Calculated properties

Σ3 (111) symmetric tilt boundary with [1-10] tilt axis in face-centered cubic iridium | r²SCAN | smallest Ir-Ir interatomic spacing 2.71 Å
gas-phase reaction ReO3Me → ReO2Me + O | a collision-limit estimate on r2SCAN-D4//PBE0-D3(BJ) (remark: not checked against measurements; a ground state's spin is unsure) | upper-bound log10 k(p→∞) at 200 °C, with k in s⁻¹ -56.0 | upper-bound log10 k(p→∞) at 300 °C, with k in s⁻¹ -43.1 | upper-bound log10 k(p→∞) at 400 °C, with k in s⁻¹ -34.0
Cd2 Pd1 Sr1 in Cmcm, no. 63, r2SCAN-relaxed structure, a < c < b | r2SCAN + Boltzmann transport with a constant mean free path (remark: not checked against measurements) | transverse orbital magnetoresistance Δρ/ρ at Bλ = 100 T nm (averaged over three axes) 2.8 % | transverse orbital magnetoresistance Δρ/ρ at Bλ = 1000 T nm (averaged over three axes) 64 % | three-axis-averaged longitudinal orbital magnetoresistance at Bλ = 100 T·nm 1.2 % | three-axis-averaged longitudinal orbital magnetoresistance at Bλ = 1000 T·nm 20 %
beta-Si3N4, Si_i defect, charge -1, spin 1/2, about Cs symmetry, nucleus: Si with 4 N at 1.83 to 1.84 Å and 1 Si at 2.28 Å, 2.28 Å from the atom with the most spin | DD-PBE0 on HSE06 geometries (remark: the isotropic part lacks core polarization) | isotropic HFCC of ²⁹Si 20.9 MHz | anisotropic ²⁹Si hyperfine constant b (A∥ = a + 2b) 0.77 MHz
OH-terminated amorphous HfO2 (6.7 OH nm⁻²), reaction [C6H5N]H* + Hf(NEtMe)4 → [C6H5N]Hf(NEtMe)3* + HNEtMe (Hf(NEtMe)4 = tetrakis(ethylmethylamido)hafnium) at a full inhibitor layer of aniline (bound by aniline + OH* → C6H6N* + H2O; 4.2 per nm²), 1.19 nm² surface unit cell | r2SCAN+rVV10 (remark: not checked against measurements; a higher saddle may lie on the way; an unconfirmed saddle; one patch of a glass that a learned potential made) | ΔE‡ relative to the separated reactants 1.49 eV
CH2NH* dissociation to CH2N* + H* at the (110) surface of tungsten | rev-vdW-DF2 | r(N···H) of the scissile bond in the transition structure 1.40 Å | absolute value of the transition-state imaginary frequency, frozen slab 1227 1/cm | net Bader charge on the adsorbate in the activated complex -1.00 e | ZPE correction to the forward barrier -0.13 eV
alpha-quartz SiO2 in P3221, B on Si's site next to interstitial H, charge -1, spin 1/2, about C1 symmetry | r2SCAN on HSE06 geometries (remark: this charge is never the stable one) | integrated spin density summed over all B sites 0.00 electrons | integrated spin density summed over all H sites 0.80 electrons | integrated spin density summed over all O sites 0.20 electrons | integrated spin density summed over all Si sites 0.00 electrons
Al3O3N glass, one He atom, at rest in the lowest-energy site of one cell, centered 2.24 Å from the nearest atom of the pristine glass, shortest contact He–O 2.32 Å | r2SCAN+rVV10 (remark: a learned potential made the glass) | harmonic vibrational frequency of the guest's highest mode with the glass atoms frozen 500 1/cm | 2nd highest harmonic frequency from the guest-only partial Hessian 240 1/cm | 3rd highest harmonic vibrational wavenumber of the guest in the rigid glass 180 1/cm
bare Ru(0001) surface, ordered monolayer of the carboxylic acid C12H24O2 (R-COOH → RCOO* + ½ H2, R = undecyl), Γ = 4.54 molecules nm⁻², 2/cell | r2SCAN+rVV10 on rev-vdW-DF2 geometries (remark: this kind of calculation missed its lab check; such changes were mostly too negative) | work function difference (coated minus uncoated) -1.56 eV
Ga1 Ni3 in Pm-3m, no. 221, 1/2[1-10](111) slip, glide plane in the 2.04 Å interlayer gap | r²SCAN | slip vector magnitude 2.500 Å
hexagonal La2O3 in P-3m1, vacancy of O next to a vacancy of O, charge +1, spin 1/2, on the O site with 6 La at a mean 2.73 Å and the O site with 4 La at a mean 2.39 Å, about Cs symmetry, nucleus: La with 5 O at 2.32 to 2.77 Å, 4.09 Å from the atom with the most spin, mean of 2 alike | HSE (remark: hardly checked against measurements for such a metal; the orbital term is left out, and may be large; the isotropic part lacks core polarization) | A_iso(¹³⁹La) -28.3 MHz | anisotropic ¹³⁹La hyperfine coupling constant b (A∥ = a + 2b) 23.8 MHz
the reaction Ta(NH3)Cl2* → Ta(NH2)Cl2* + H* on N-terminated ε-TaN(10-11) | rev-vdW-DF2 | r(N···H) of the scissile bond in the transition structure 1.36 Å | absolute value of the transition-state imaginary frequency, frozen slab 1335 1/cm | net Bader charge on the adsorbate in the activated complex 0.50 e | ZPE correction to the forward barrier -0.17 eV
neutral loss of NH3 on electron ionization of gaseous TiF2(NH3) (products: TiF2⁺ + NH3 + 2 e⁻) | PBE0-D3(BJ)//ωB97X-D3(BJ) (remark: not checked against measurements) | 0 K thermochemical threshold energy 9.13 eV
neutral loss of C2H4 on electron ionization of gaseous Co(C2H4)2 (products: Co(C2H4)⁺ + C2H4 + 2 e⁻) | B2GP-PLYP-D3(BJ)//ωB97X-D3(BJ) (remark: not checked against measurements; the double hybrid and the other functionals disagree) | 0 K thermochemical threshold energy 6.95 eV
c-Si, Sb_Si defect, defects of charge +1 at 1 × 10²⁰ cm⁻³, no scattering by free electrons or holes | PBEsol (partly with r2SCAN force constants) + T-matrix and Boltzmann transport (remark: the same calculation in r2SCAN missed its lab check on dopants that give free carriers) | mean phonon-defect scattering rate at 1 THz (force-constant perturbation only) 0.0040 ns⁻¹ | mean phonon-defect scattering rate at 1.5 THz (force-constant perturbation only) 0.026 ns⁻¹ | mean phonon-defect scattering rate at 2 THz (force-constant perturbation only) 0.12 ns⁻¹ | mean phonon-defect scattering rate at 3 THz (force-constant perturbation only) 3.7 ns⁻¹ | mean phonon-defect scattering rate at 4 THz (force-constant perturbation only) 25 ns⁻¹ | mean phonon-defect scattering rate at 6 THz (force-constant perturbation only) 13 ns⁻¹
process OsS(g) + e⁻ → Os⁺(g) + S(g) + 2e⁻ | PBE0-D3(BJ)//ωB97X-D3(BJ) (remark: not checked against measurements; includes a large, rough spin-orbit shift) | 0 K thermochemical threshold energy 12.36 eV
reaction Mo(CH2CHCH2)2* + O* → Mo(CH2CHCH2)(CH2CHCH)* + OH* on the Mo(110) surface | r2SCAN+rVV10//rev-vdW-DF2 (remark: this method puts whole depositions too far uphill) | reaction energy with each species adsorbed separately 1.13 eV
Al3 Ti1 in I4/mmm, no. 139, Cu_Al defect, lowest-energy inequivalent site, rich limits bounded by the elemental phases or spontaneous vacancy formation, competing compounds not considered | r²SCAN (remark: not checked against measurements) | solution energy of Cu under Ti-rich conditions, relative to bulk Cu 0.22 eV | solution energy of Cu under Al-rich conditions, relative to bulk Cu 0.80 eV
wurtzite AlN in P63mc, no. 186, O_N-Li_Al pair, global-minimum configuration found for each charge state | HSE (remark: not checked against measurements) | change in defect formation energy at -1.5% volumetric strain under hydrostatic deformation, charge state -1, Fermi level at the VBM 24 meV | change in defect formation energy at +1.5% volumetric strain under hydrostatic deformation, charge state -1, Fermi level at the VBM -33 meV | E_form(ε_biax = -2%) − E_form(ε_biax = 0), (001) plane, q = -1, EF = EV 248 meV | E_form(ε_biax = +2%) − E_form(ε_biax = 0), (001) plane, q = -1, EF = EV -338 meV | formation enthalpy change of the defect in charge state -1 with uniaxial loading along [100] to -1% strain, preferred orientation, Fermi energy at the valence-band edge 43 meV | formation enthalpy change of the defect in charge state -1 with uniaxial loading along [100] to +1% strain, preferred orientation, Fermi energy at the valence-band edge -64 meV
non-crystalline InGaZnO4 formed by cooling at 270 kelvin per picosecond, O atom (bonded to 2 In, 1 Ga and 1 Zn; 3.66 Å from the defect) at interstitial H (charge -1; as a hydroxyl; nearest metals Ga at 2.5 Å, Ga at 2.6 Å, Zn at 2.6 Å, Ga at 2.8 Å and Zn at 2.9 Å) | LAK on r2SCAN geometries (remark: such values missed their lab check; a learned potential made the glass; it may ionize in a larger cell; metals trap two of the electrons, and in HSE06 such forms are almost never as stable as charge +1) | nuclear quadrupole coupling constant C_Q of ¹⁷O -1.98 MHz
reaction Ni(dmap)2(g) + 2 SiH3Cl(g) → NiSi2(s) + 2 CH3N(CH3)CH2C(CH3)O(g) + 3 H2(g) + 2 HCl(g), dmap: 1-dimethylamino-2-propoxide | RPBE//rev-vdW-DF2 (remark: this method missed its lab check, putting depositions too far uphill) | ΔE_rxn (electronic) 0.57 eV | ΔrG at 200 °C, pi = 1 bar for every gas -2.72 eV | ΔrG at 300 °C, pi = 1 bar for every gas -3.32 eV | ΔrG at 400 °C, pi = 1 bar for every gas -3.93 eV
(0001) surface of α-Al2O3 with 7.3 HCl per nm² adsorbed on the clean surface, removal of one surface atom as AlCl3(g), surface unit cell of 1.37 nm² | r2SCAN+rVV10 (remark: not checked against measurements; a rebuilt layer, which a real surface needn't reach; an upper bound) | removal energy of the most easily removed site found, with surface species providing any ligands 1.18 eV
reaction CH2C* → CHC* + H* on Si-terminated ZrSi2(021) (axes c < a < b) | r2SCAN+rVV10//rev-vdW-DF2 (remark: the same calculation in rev-vdW-DF2 missed its lab check) | ETS − EIS, with the adsorbed reactant as initial state 0.94 eV
non-crystalline In-Zn oxide of metal composition In:Zn = 2:1, O atom (bonded to 1 In and 3 Zn; 3.73 Å from the defect) at interstitial H (charge -1; as a hydroxyl; nearest metals Zn at 2.3 Å, Zn at 2.5 Å, In at 2.7 Å, In at 2.9 Å and In at 2.9 Å) | r²SCAN (remark: such values missed their lab check; a learned potential made the glass; it may ionize in a larger cell; metals trap two of the electrons, and in HSE06 such forms are almost never as stable as charge +1; includes a lasting rearrangement of the glass) | nuclear quadrupole coupling constant C_Q of ¹⁷O -1.35 MHz | ηQ 0.34
Ia-3 phase of In2O3 in which yttrium substitutes for 6.25% of the indium atoms (1.9×10²¹ dopants per cm³), periodic supercell, dopant charge state q = 0, site next to 6 O, undoped r2SCAN cell parameters, site point group 2, SOC not included | HSE06 on r2SCAN geometries (remark: not checked against measurements) | calculated host Eg without dopants 2.587 eV
Br-covered Al(111) at a coverage of 10.9 Br atoms/nm², starting from the clean surface, surface unit cell of 0.83 nm² | r2SCAN+rVV10 (remark: a rebuilt layer, which a real surface needn't reach) | average Bader charge on added Br atoms coordinated to 1 Al -0.78 e | average Br–Al bond length of added Br bonded to 1 Al 2.254 Å
3C-SiC in F-43m, interstitial C, 3C polytype, charge +1, spin 1/2, about D2 symmetry, nucleus: Si with 4 C at 1.87 to 1.89 Å, 7.35 Å from the atom with the most spin, mean of 4 alike | DD-PBE0 on HSE06 geometries (remark: the isotropic part lacks core polarization) | isotropic HFCC of ²⁹Si -7.30 MHz | anisotropic ²⁹Si hyperfine constant b (A∥ = a + 2b) -0.18 MHz
amorphous InGaZnO_x (In/Ga/Zn molar ratio 1/3/2), O atom (neighbours Ga at 1.89 Å (which has 3 O), Zn at 1.98 Å (4 O), Zn at 2.06 Å (5 O), Zn at 2.08 Å (5 O); 2.72 Å from the defect) at an O vacancy (charge 0; the missing O was bonded to 3 Ga; nearest metals Ga at 1.4 Å, Ga at 1.6 Å, Ga at 3.3 Å, Zn at 3.3 Å and Zn at 3.3 Å) | LAK with a full core hole on r2SCAN geometries (remark: such values missed their lab check; a learned potential made the glass) | O K-edge XAS onset shift vs. the same atom in the defect-free structure -0.36 eV | defect-induced shift of the same atom's O K-edge absorption centroid 0.18 eV
La-doped wurtzite AlN (16.7% of cations replaced), dopants in full columns along [0001], Al40La8N48 supercell, zero stress, monodomain | GGA-PBEsol (remark: not checked against measurements) | piezoelectric tensor component e33 1.02 C/m² | piezoelectric tensor component e31 -0.54 C/m² | piezoelectric tensor component e15 -0.57 C/m² | e31,f -0.82 C/m²
SiH2(NHtBu)2 adsorbed on bare NiSi(010), in the setting Pnma, whose b is the shortest axis, coverage 0.44 per nm², intact | vdW-DF2 (remark: the thin slab distorts; the surface is metastable, as it has a lower form) | shortest adsorbate–surface Si–Ni distance 2.32 Å
AlN (wurtzite), Mg content 25% and W content 8.33% of cation sites, zero pressure, one Al32Mg12W4N48 SQS, single-domain state | LDA (remark: the same calculation in r2SCAN+rVV10 missed its lab check; the gap is narrow, which makes responses unsure) | piezoelectric charge coefficient (d33) 13.6 pm/V | piezoelectric charge coefficient (d31) -5.0 pm/V | piezoelectric charge coefficient (d15) -3.7 pm/V | substrate-clamped piezoelectric response d33,f along c 8.93 pm/V
interstitial H in amorphous In-Ga-Zn oxide (In:Ga:Zn = 5:1:3) | HSE (remark: a learned potential made the glass; not checked against measurements; the RPA puts such levels lower in energy) | standard deviation among samples of the +1/-1 charge-state transition level, taking the energetically most favourable site for each charge and only hydridic H at charge -1 0.16 eV